Computed values

We ran DFT (LDA) on SrTiO3 (perovskite, 8 f.u.) with In-for-Ti substitution (×2) and O vacancy (×1) (zero-stress geometry in P1, lowest-energy atomic arrangement found, axes chosen so that apc ≤ bpc ≤ cpc) (remark: not checked against measurements; the cell is polar, so this may be a frozen ferroelectric's response; omits the quantum motion that keeps real SrTiO3 non-polar; includes local shifts around the defects) and found that its point-charge polarization with formal ionic charges is 9.9 μC cm⁻². When perovskite-phase SrTiO3 ((110) film at -1% biaxial strain, space group Imm2, pseudocubic axes a ≤ b) is calculated with r²SCAN+rVV10 (remark: not checked against measurements; functionals disagree on whether it's polar; the cell is polar, so this may be a frozen ferroelectric's response; omits the quantum motion that keeps real SrTiO3 non-polar), the point-charge polarization with formal ionic charges is 3.7 μC cm⁻². We ran DFT (LDA) on rutile TiO2 with 2 Al_Ti and 1 V_O per 16-f.u. cell (lowest arrangement found, (001) film at +1% biaxial strain, space group Fmm2, the ideal rutile cell's axes a ≤ b) (remark: not checked against measurements; the rutile cell can't hold a distortion that may lower it; functionals disagree on whether it's polar; the cell is polar, so this may be a frozen ferroelectric's response; undoped rutile TiO2 comes out much too soft; includes local shifts around the defects) and found that its point-charge polarization with formal ionic charges is 8.0 μC cm⁻². We ran r²SCAN+rVV10 on perovskite BaTiO3 with 1 Ti replaced by Hf in a supercell of 8 formula units (fully relaxed, R3m, pseudocubic setting, a ≤ b ≤ c) (remark: not checked against measurements; the cell is polar, so this may be a frozen ferroelectric's response; includes local shifts around the defects) and found that its point-charge polarization with formal ionic charges is 20.7 μC cm⁻². We ran DFT (LDA) on a rutile TiO2 supercell (16 formula units) with 1 Be and 2 Ta substituting for Ti atoms (most stable configuration found, cell and ions fully relaxed, Cm symmetry, ideal rutile axes (a ≤ b)) (remark: not checked against measurements; the rutile cell is partly reconstructed; the rutile cell can't hold a distortion that may lower it; the cell is polar, so this may be a frozen ferroelectric's response; undoped rutile TiO2 comes out much too soft; includes local shifts around the defects) and found that its point-charge polarization with formal ionic charges is 14.5 μC cm⁻². We ran r²SCAN+rVV10 on a rutile TiO2 supercell (8 formula units) with 1 Al and 1 Ta substituting for Ti atoms (lowest-energy configuration found, (001) film under -2% biaxial strain, space group Cm, ideal rutile axes with a ≤ b) (remark: not checked against measurements; the cell is polar, so this may be a frozen ferroelectric's response; undoped rutile TiO2 comes out much too soft; includes local shifts around the defects) and found that its point-charge polarization with formal ionic charges is 6.3 μC cm⁻². We ran r²SCAN+rVV10 on germanium-alloyed rutile TiO2 containing 1 Ge in place of Ti per 8 formula units (P-1 film in (001) orientation, epitaxial strain η = +2%, ideal rutile axes labeled so that a ≤ b) (remark: not checked against measurements; functionals disagree on whether it's polar; undoped rutile TiO2 comes out much too soft; includes local shifts around the defects) and found that its point-charge polarization with formal ionic charges is 0.0 μC cm⁻². We ran DFT (PBEsol) on perovskite BaTiO3 with 5 Ti replaced by Zr in a supercell of 8 formula units (single SQS realization in space group Pm, no external stress, a ≤ b ≤ c in the pseudocubic frame) (remark: not checked against measurements; functionals give different space groups; the cell is polar, so this may be a frozen ferroelectric's response; includes local shifts around the defects) and found that its point-charge polarization with formal ionic charges is 11.1 μC cm⁻². When perovskite-phase BaTiO3 ((110) film clamped to the lattice of SrRuO3, space group Amm2, pseudocubic axes a ≤ b) is calculated with DFT (LDA) (remark: not checked against measurements; the cell is polar, so this may be a frozen ferroelectric's response), the point-charge polarization with formal ionic charges is 15.6 μC cm⁻².